At the r2SCAN molecular dynamics level, the recoil ejection of CuCl from the surface of Cu(100), with half a layer of Cl in fourfold hollows (c(2×2)) (CuCl incl. shared ligands, outward surface-normal recoil of 6.222 eV (one trajectory), 8 Cu-Cu, 1 Cu-Cl, 3 Cl-Cu surface bonds, Cu 1.66 Å below the top atom, 1.01 nm² cell, 0 K) shows a force pulling the CuCl back (at 15.7 fs) of 2.22 eV/Å, a force pulling the CuCl back (at 32.33 fs) of 1.92 eV/Å, a force pulling the CuCl back (at 49.31 fs) of 0.87 eV/Å, a force pulling the CuCl back (at 70.59 fs) of 0.73 eV/Å, a force pulling the CuCl back (at 88.41 fs) of 0.83 eV/Å and a force pulling the CuCl back (at 111.53 fs) of 0.83 eV/Å.